First-principles data

| Crystal | Space group | Case | Method | Remark | Surface energy γ [J m-2] |
|---|---|---|---|---|---|
| Fe2NiSe4 | C2/m, monoclinic | (001) surface, 10.4 Å film | PBEsol | - | 1.31 |
| Y4CoAg | C2/c | (010) surface, 12.1 Å film | HISS | doubtful: it includes the strain energy of another functional's geometry | 0.84 |
| AgMg3Ca2 | P6_3/mmc, hexagonal | (10-10) surface, 15.8 Å film | PET-OMat-S (machine-learned potential) | - | 0.61 |
| Au2Ta3 | I4/mmm, tetragonal | (001) surface, 15.2 Å film | PBEsol | - | 1.89 |
| InNbS2 | P-6m2, hexagonal | (11-20) surface, 9.8 Å film | PBEsol | - | 1.19 |
| Y2Al3Si2 | C2/m | (100) surface, 5.0 Å film | HSE06 | doubtful: it includes the strain energy of another functional's geometry | 1.26 |
| Ti2In | P63/mmc | (11-20) surface, 7.0 Å film | HSE06 | doubtful: it includes the strain energy of another functional's geometry | 1.76 |
| NiPS | Pca2_1, orthorhombic | (110) surface, 7.7 Å film | r²SCAN | - | 0.87 |
| NbMoGe4 | C2/m | (100) surface, 12.5 Å film | HSE06 | doubtful: it includes the strain energy of another functional's geometry | 1.52 |
| YCaSeS | R3m, rhombohedral | (11-20) surface, 7.9 Å film | MACE-MPA-0 (machine-learned potential) | - | 0.78 |
| rutile VO2 | P42/mnm | (001) surface, 4.2 Å film | r²SCAN | - | 1.79 |
| RuWGe2 | Fm-3m, cubic | (110) surface, 6.5 Å film | HSEsol+SOC | doubtful: it includes the strain energy of another functional's geometry | 1.38 |
| Mo3Ti2Si4 | P2_1/c, monoclinic | (100) surface, 12.3 Å film | HSE12s+SOC | doubtful: it includes the strain energy of another functional's geometry | 2.01 |
| Y6PdBi2 | P-62m | (10-10) surface, 14.5 Å film | HSE12s | doubtful: it includes the strain energy of another functional's geometry | 0.80 |
| chalcopyrite GaCuSe2 | I-42d, tetragonal | (110) surface, 7.9 Å film | LDA | doubtful: it includes the strain energy of another functional's geometry | 0.65 |
| Ga4InAs3Sb2 | R3m, rhombohedral | (11-20) surface, 8.4 Å film | PET-OMAD-S (machine-learned potential) | - | 0.51 |